Simulation summary

Formula	Theory	Remark	avg. Fermi velocity vF [10⁵ m/s]
hexagonal nickel(II) selenide	PBEsol	doubtful	4.407
B2 AgLi	PBE+D3	doubtful	8.940